DFT results

When bis(ethylcyclopentadienyl)ruthenium adsorbed on a full inhibitor layer of (dimethylamino)dimethyl(3,3,3-trifluoropropyl)silane (bound by SiMe2(C2H4CF3)(NMe2) + H* → SiC5H10F3* + C2H7N; 0.7 per nm²) on amorphous SiO2 with a methylated surface, used as a model of SiOCH, having 2.8 Si-CH3 and 1.4 OH per square nanometer (1.45 nm² surface unit cell) is calculated with ωB97M-V//r²SCAN+rVV10 (remark: not checked against measurements; one patch of a glass that a learned potential made; the slab may have a lower form), the molecular adsorption energy (negative if bound) is -0.82 eV.